First-principles data

Task: estimate the r²SCAN result for NiPt2Sn4 [C2/m].
Answer: nickel 3d density of states at the Fermi energy per eV per nickel atom 0.53, platinum 5d density of states at the Fermi energy per eV per platinum atom 0.22, tin 5s density of states at the Fermi energy per eV per tin atom 0.069 and tin 5p density of states at the Fermi energy per eV per tin atom 0.40